DFT results

Task: estimate the r²SCAN result for Ba$_{2}$Ir$_{3}$As$_{4}$ in Fmmm, No. 69.
Answer: quadrupole coupling size (As) 102 MHz and highest NQR line (As) 50.9 MHz

Task: estimate the r²SCAN result for HfNiPdPt in Pmmm, No. 47.
Answer: quadrupole coupling size (Ni) 11.7 MHz, highest NQR line (Ni) 5.85 MHz, field gradient Vzz (Pd) -7.45 ×10²¹ V/m², field gradient's asymmetry (Pd) 0.63, quadrupole coupling size (Pd) 119 MHz and highest NQR line (Pd) 33.4 MHz

Q: What does r²SCAN give for Sc6AlBi2 in P-62m?
A: The quadrupole coupling size (Bi) is 62.2 MHz and the highest NQR line (Bi) is 10.4 MHz.

Q: What does r²SCAN+rVV10 give for RbNaCeBr$_{6}$ in P$\bar{3}$1c, No. 163?
A: The quadrupole coupling size (Br) is 63.9 MHz and the highest NQR line (Br) is 32.3 MHz.

Task: estimate the r²SCAN result for Sc$_{3}$Zr$_{3}$PdTe$_{2}$ in P$\bar{6}$2m, No. 189.
Answer: quadrupole coupling size (Zr) 20.7 MHz, highest NQR line (Zr) 5.84 MHz, field gradient Vzz (Pd) 12.1 ×10²¹ V/m², field gradient's asymmetry (Pd) 0.00, quadrupole coupling size (Pd) 194 MHz and highest NQR line (Pd) 58.2 MHz

Task: estimate the r²SCAN result for CsBi$_{4}$F$_{13}$ in I$\bar{4}$, No. 82.
Answer: quadrupole coupling size (Bi) 355 MHz and highest NQR line (Bi) 58.7 MHz

Task: estimate the r²SCAN result for Y$_{3}$Rh$_{2}$In$_{3}$ in P$\bar{6}$2m, No. 189.
Answer: quadrupole coupling size (In) 191 MHz and highest NQR line (In) 30.5 MHz

Task: estimate the r²SCAN result for BaMg2Zn2Ge2 in R-3m.
Answer: quadrupole coupling size (Mg) 0.541 MHz, highest NQR line (Mg) 0.162 MHz, field gradient Vzz (Zn) -1.06 ×10²¹ V/m², field gradient's asymmetry (Zn) 0.00, quadrupole coupling size (Zn) 3.13 MHz and highest NQR line (Zn) 0.940 MHz

Task: estimate the r²SCAN result for Sr$_{3}$MgGa in Cmcm, No. 63.
Answer: quadrupole coupling size (Ga) 4.74 MHz and highest NQR line (Ga) 2.40 MHz

Task: estimate the r²SCAN result for Hf$_{2}$TaB$_{6}$ in P6/mmm, No. 191.
Answer: quadrupole coupling size (Ta) 999 MHz, highest NQR line (Ta) 214 MHz, field gradient Vzz (B) -0.15 ×10²¹ V/m², field gradient's asymmetry (B) 0.42, quadrupole coupling size (B) 0.148 MHz and highest NQR line (B) 0.076 MHz

Task: estimate the r²SCAN+rVV10 result for CsZnUS$_{3}$ in Cmcm, No. 63.
Answer: quadrupole coupling size (Zn) 15.0 MHz and highest NQR line (Zn) 4.51 MHz

Task: estimate the r²SCAN+rVV10 result for C14H18Cl2N2O2 in P-1.
Answer: quadrupole coupling size (N) 3.46 MHz, highest NQR line (N) 2.91 MHz, field gradient Vzz (Cl) 33.5 ×10²¹ V/m², field gradient's asymmetry (Cl) 0.03, quadrupole coupling size (Cl) 66.1 MHz and highest NQR line (Cl) 33.0 MHz

Task: estimate the r²SCAN+rVV10 result for CaSc$_{2}$Te$_{4}$ in Cmcm, No. 63.
Answer: quadrupole coupling size (Sc) 9.20 MHz and highest NQR line (Sc) 1.97 MHz

Task: estimate the r²SCAN result for Hf3Al2N in P4132.
Answer: quadrupole coupling size (Al) 5.73 MHz, highest NQR line (Al) 1.72 MHz, field gradient Vzz (N) -0.07 ×10²¹ V/m², field gradient's asymmetry (N) 0.00, quadrupole coupling size (N) 0.035 MHz and highest NQR line (N) 0.026 MHz

Task: estimate the r²SCAN+rVV10 result for Cs$_{2}$BeTe$_{2}$ in Ibam, No. 72.
Answer: quadrupole coupling size (Be) 0.063 MHz, highest NQR line (Be) 0.036 MHz, field gradient Vzz (Te) -16.2 ×10²¹ V/m² and field gradient's asymmetry (Te) 0.39

Q: What does r²SCAN+U give for La2NiRuO6 in R-3?
A: The quadrupole coupling size (Ni) is 0.893 MHz, the highest NQR line (Ni) is 0.450 MHz, the field gradient Vzz (Ru) is -17.4 ×10²¹ V/m², the field gradient's asymmetry (Ru) is 0.01, the quadrupole coupling size (Ru) is 194 MHz and the highest NQR line (Ru) is 58.2 MHz.